AgInSn5 [P4/mmm] / HISS+SOC / calculated VBM–CBM gap 0.00 eV
monoclinic Cu2SiS3 / r2SCAN+D3(BJ)-ATM / harmonic mean of the directional hole effective masses 0.711 mₑ
C2H8N6NiS2 [P21/c], under 2 GPa pressure / HSE06 / calculated VBM–CBM gap 3.25 eV
UIrSb [F-43m] / HSE06 / DOS within ~0.2 eV of E_F 1.315 states/eV per atom / spin polarization near the Fermi level 99.29 % / maximum site-projected spin moment 1.964 μB
ordered In0.25Ga0.75Sb0.75As0.25 [R3m] / PBEsol / ΔE_f -0.14 eV per atom
TiW2Mn [P4/nmm] / SevenNet-l3i5 (machine-learned potential) / lowest zone-center optical phonon frequency (negative if imaginary) 63.88 cm-1
Ca3FeN3 [Cmcm] / PET-OMat-S (machine-learned potential) / B_0 83 GPa
PdCu2Si [Amm2] / PET-OMat-S (machine-learned potential) / B_0 144 GPa
C7H13ClN2O5 [P21/c], applied [001]–[010] shear of +3.6% / PBE0 (remark: doubtful: the cell may not be fully relaxed) / calculated E_g (direct) 6.909 eV
Ti3Pd5 [P4/mmm], uniaxial strain ε = -2.4% along [100] / SOGGA / DOS within ~0.2 eV of E_F 0.698 states/eV per atom / ΔE vs. the undeformed cell 1.091 meV per atom / longitudinal stress in uniaxial tension (+) or compression (−) -0.463 GPa
Cu2CrGeSe4 [I-42m] / r2SCAN / DOS within ~0.2 eV of E_F 0.255 states/eV per atom / spin polarization near the Fermi level 99.99 % / maximum site-projected spin moment 3.810 μB
C6BrI2N3O6 [C2] / N12 / harmonic mean of the directional hole effective masses 1.910 mₑ